First-principles data

Calculations on monoclinic C4H9B5La2O15 (Cc) with r²SCAN+rVV10 yield an E_f of -1.92 eV atom⁻¹.
Calculations on RbCdAuSe2 (Cmme) with r²SCAN+rVV10 yield an E_f of -0.79 eV atom⁻¹.
Calculations on Sc6Co2Bi (Immm) with r2SCAN yield an E_f of -0.31 eV atom⁻¹.
Calculations on tetragonal PtMnHf2 (P4/mmm) with r2SCAN yield an E_f of -0.54 eV atom⁻¹.
With r2SCAN, we obtain for tetragonal Gd2GeMoO8 (I-4) an E_f of -2.86 eV atom⁻¹.
Calculations on orthorhombic ZnPd2Mg2Sc (Pmc21) with r2SCAN yield an E_f of -0.59 eV atom⁻¹.
With r2SCAN, we obtain for cubic CuPtPdMn (F-43m) an E_f of -0.41 eV atom⁻¹.
With r2SCAN, we obtain for orthorhombic ZnPd2Mg2 (Immm) an E_f of -0.55 eV atom⁻¹.
Calculations on LaAuTe2 (P-421m) with r²SCAN+rVV10 yield an E_f of -1.06 eV atom⁻¹.
Calculations on monoclinic AgSeCl4 (C2/c) with r²SCAN+rVV10 yield an E_f of -0.47 eV atom⁻¹.
Calculations on orthorhombic AlAu14Cr (Amm2) with r2SCAN yield an E_f of -0.06 eV atom⁻¹.
With r2SCAN, we obtain for cubic Al2FeTi (F-43m) an E_f of -0.30 eV atom⁻¹.